Computed values

With DFT (r2SCAN), we obtain for Hg3TeO6 (Ia-3) a r2SCAN band gap without spin-orbit coupling of 1.62 eV. With DFT (r2SCAN), we obtain for TlPb3Br7 (C2/m) a r2SCAN band gap without spin-orbit coupling of 2.96 eV.